Calculated properties

Task: estimate the r²SCAN+rVV10 result for a surface O atom (bonded to Si, and to W of the adsorbate; 0.8 Å below the adsorbate-free surface's top heavy atom) beside reacted WF6 (split into F5W (on O) and F (on Si)) on dried amorphous SiO2, with strained, exposed Si and 1.4 free OH per nm² (coverage 0.69 per nm²) (remark: one small patch, and a learned potential made the glass; the surface is metastable, as it has a lower form; other products may be lower).
Answer: O–Si bond length 1.66 Å and O–W(ads) bond length 1.83 Å